Computed values

Q: What does G0W0@ωB97X-D3(BJ)//ωB97X-D3(BJ) give for gaseous FeCp(SiH3)(CO)2 (name: dicarbonyl(cyclopentadienyl)(silyl)iron) (remark: not checked against measurements)?
A: The electron binding energy of occupied level 1, numbered downward from the highest with degenerate levels taken together is 8.4 eV, the electron binding energy of occupied level 2, numbered downward from the highest with degenerate levels taken together is 8.4 eV, the electron binding energy of occupied level 3, numbered downward from the highest with degenerate levels taken together is 8.9 eV, the electron binding energy of occupied level 4, numbered downward from the highest with degenerate levels taken together is 9.2 eV, the electron binding energy of occupied level 5, numbered downward from the highest with degenerate levels taken together is 10.0 eV and the electron binding energy of occupied level 6, numbered downward from the highest with degenerate levels taken together is 10.0 eV.